(100)-oriented BaBiO₂Br surface (I4mm), 8.1 Å thin film; GGA-PBE; electron affinity: 2.7 eV
(100)-oriented orthorhombic MgSiN₂ surface (Pna2₁), 13.2 Å thin film; GGA-PBEsol; electron affinity: 2.6 eV
β-GaAlO3 (C2/m), (100) surface, 17.9 Å film; HSE06@PBE; electron affinity: 3.6 eV
HfZrO4 (Cmmm), (010) surface, 6.9 Å film; GGA-PBEsol; electron affinity: 3.8 eV
(112̄0)-oriented ordered Mg₀.₅Zn₀.₅O surface (P3m1), 4.9 Å thin film; GGA-PBE; electron affinity: 3.0 eV
(100)-oriented α-cristobalite SiO₂ surface (P4₁2₁2), 10.1 Å thin film; LDA; electron affinity: 4.2 eV; vs lab value: SiO2 (amorphous): electron affinity 0.9 eV (300 K, approximate)
H2CdO2, sheet; PBE+D3(BJ); electron affinity: 1.7 eV
(001)-oriented cotunnite-type BaI₂ surface, 21.1 Å thin film; GGA-PBEsol; electron affinity: 2.4 eV
(100)-oriented TaVO₅ surface (Pmn2₁), 3.8 Å thin film; GGA-PBE; electron affinity: 4.7 eV
(100)-oriented CsAg₃S₂ surface (C2/m), 7.3 Å thin film; GGA-PBEsol; electron affinity: 3.2 eV
NaSbSeTe (Pmn2₁), freestanding sheet, layer count 2; PBE+D3(BJ); electron affinity: 4.5 eV
ferroelectric LiNbO3 (R3c), (11-20) surface, 10.3 Å film; vdW-DF-cx; electron affinity: 3.8 eV; vs lab value: LiNbO3 (R3c): electron affinity 1.5 eV
GaAlAsSb (P3m1), (11-20) surface, 6.3 Å film; GGA-PBE; electron affinity: 4.6 eV
CaCuP (P63/mmc), (11-20) surface, 6.0 Å film; optB88-vdW; electron affinity: 3.5 eV
BiSbTe₃, freestanding sheet; GGA-PBEsol; electron affinity: 4.4 eV
(100)-oriented ordered Sc₀.₆Al₀.₄N surface (C2/m), 8.8 Å thin film; GGA-PBEsol; electron affinity: 3.1 eV
ZnSnBr6, Al substituting for Sn in a sheet, 1 in 4; HSEsol; electron affinity: 7.6 eV
1T-HfSe2 (P-3m1), sheet, 2 layers; PBE+D3(BJ); electron affinity: 5.0 eV
(101̄0)-oriented Mg₂ZnO₃ surface (P3̄m1), 5.2 Å thin film; HSE06; electron affinity: 3.9 eV
ordered CrBr₀.₅Cl₂.₅, freestanding sheet; HSEsol (remark: doubtful); electron affinity: 4.2 eV
Ge₂PBr, substitutional I impurity at the Br site (I_Br) in a sheet, 1 out of 8; LDA (remark: doubtful); electron affinity: 4.6 eV
Bi₃Sb₃Se₄Te₅, freestanding sheet; LAK (remark: doubtful); electron affinity: 4.0 eV
hexagonal La2O2S (P-3m1), (11-20) surface, 10.2 Å film; PBE+D3; electron affinity: 1.6 eV
ordered MoS₁.₂₅Se₀.₂₅Te₀.₅ (Cm), freestanding sheet, layer count 2; r2SCAN+D3(BJ) (remark: doubtful); electron affinity: 3.7 eV
(010)-oriented MgZn₂Se₃ surface (Imm2), 12.2 Å thin film; GGA-PBEsol; electron affinity: 4.1 eV
NaNbO3 (R3c), (11-20) surface, 10.8 Å film; HSE06@PBE; electron affinity: 3.2 eV
HfSn₂Se₆ (C2/m), freestanding sheet, layer count 2; optB88-vdW; electron affinity: 5.8 eV
(001)-oriented RuS₂ surface (Pnnm), 19.8 Å thin film; GGA-PBE; electron affinity: 4.8 eV
(112̄0)-oriented ZrSiC₂ surface (P6₃mc), 6.6 Å thin film; GGA-PBE; electron affinity: 2.8 eV
TiSnS₄ (C2/m), freestanding sheet, thickness 1 layer; PBE+rVV10L; electron affinity: 6.3 eV
(112̄0)-oriented ordered In₀.₂Ga₀.₄Al₀.₄Sb surface (R3m), 6.6 Å thin film; r²SCAN; electron affinity: 4.6 eV
ordered Sn₀.₅Ge₀.₅S₀.₅Se₁.₅, freestanding sheet; GGA-PBE (remark: doubtful); electron affinity: 5.4 eV